DFT results

Q: What does PBEsol give for Y3Pt2Ga [P4/mmm, No. 123]?
A: The lowest optical-branch frequency at the BZ center (negative for an imaginary mode) is 48.94 cm⁻¹.

Task: estimate the PET-MAD-S 1.6+D3(BJ) (machine-learned potential) result for AgZnCl3 [Cmc21].
Answer: lowest optical-branch frequency at the BZ center (negative for an imaginary mode) 16.41 cm⁻¹

Task: estimate the r2SCAN+D3(BJ) result for ordered Zr0.5Ti0.5Te2 [C2/m, No. 12] (at 3 GPa).
Answer: lowest optical-branch frequency at the BZ center (negative for an imaginary mode) 73.25 cm⁻¹

Task: estimate the HSE06 result for SrAg5 [P6/mmm, No. 191] (-1.5% biaxial strain in the (11-20) plane).
Answer: lowest optical-branch frequency at the BZ center (negative for an imaginary mode) 51.31 cm⁻¹

Q: What does WC give for RbN3 [R-3m, No. 166]?
A: The lowest optical-branch frequency at the BZ center (negative for an imaginary mode) is 118.5 cm⁻¹.

Task: estimate the r2SCAN+D3(BJ) result for PdNb2S4Se2 [C2/m, No. 12] (+1% uniaxial strain along [010]).
Answer: lowest optical-branch frequency at the BZ center (negative for an imaginary mode) 78.33 cm⁻¹

Task: estimate the PBEsol result for ordered In0.5Ga0.5As0.75Sb0.25 [Amm2, No. 38].
Answer: lowest optical-branch frequency at the BZ center (negative for an imaginary mode) 32.30 cm⁻¹

Q: What does HSE06+D3(BJ) give for ZrTiSe4 [P2/m]?
A: The lowest optical-branch frequency at the BZ center (negative for an imaginary mode) is 40.51 cm⁻¹.

Task: estimate the MACE-MPA-0 (machine-learned potential) result for NiWO4 [P2/c] (-0.75% biaxial strain in the (010) plane) (remark: not the ground state).
Answer: lowest optical-branch frequency at the BZ center (negative for an imaginary mode) 108.8 cm⁻¹

Task: estimate the r2SCAN result for Rb2Li2SiO4 [C2/m].
Answer: lowest optical-branch frequency at the BZ center (negative for an imaginary mode) -261.0 cm⁻¹, mean electronic dielectric constant ε∞ 3.210 and static refractive index n(0) averaged over directions 1.792

Task: estimate the PBEsol result for MgZn4S3Se2 [R3m] (+3.6% uniaxial strain along [1-100], other dimensions held).
Answer: lowest optical-branch frequency at the BZ center (negative for an imaginary mode) 38.85 cm⁻¹, mean electronic dielectric constant ε∞ 6.155 and static refractive index n(0) averaged over directions 2.481

Q: What does MEAM (force field) give for V8Pd [I4/mmm, No. 139]?
A: The lowest optical-branch frequency at the BZ center (negative for an imaginary mode) is 133.7 cm⁻¹.